(110) Cu3NiPt surface (No. 44), 8.4 Å thick layer by HSE06 hybrid DFT → workfunction 4.93 eV
(100) CoMn surface (No. 51), 9.7 Å thick layer by HSE06 hybrid DFT → workfunction 5.19 eV
Ti2WRh, (110) film, about 9 Å thick, with Cr for the outermost Ti by HSE06 hybrid DFT (remark: doubtful) → workfunction 4.32 eV
Mo3TaS4Se4 (No. 1), P_Se (site 3 of 4), substituted fraction x = 1/8 by DFT-LDA → average DOS within approximately ±0.4 eV of the Fermi level 0.400 states/eV per atom
(010) Ca2SrTe3 surface (No. 71), 16.1 Å thick layer by DFT-LDA → E_vac − E_VBM 4.79 eV
Ag2GeS2Se (Cmc21), (110) surface, 12.0 Å film by DFT-LDA (remark: doubtful: it includes the strain energy of another functional's geometry) → γ_surf 0.38 J m⁻²
CoMn2O6, 2D sheet by DFT (PBEsol) (remark: not the ground state; doubtful: the cells may be in different spin or electronic states, so their differences needn't come from the stated change) → workfunction 7.59 eV
Co2AuSi4 (R-3m), Li substituting for Au, 1 in 4 by rev-vdW-DF2 → average DOS within approximately ±0.4 eV of the Fermi level 0.391 states/eV per atom